DFT results

With LDA, we obtain for V2Te (P4/nmm, #129) an electronic density of states near the Fermi level (within about 0.2 eV) of 0.912 states/eV per atom.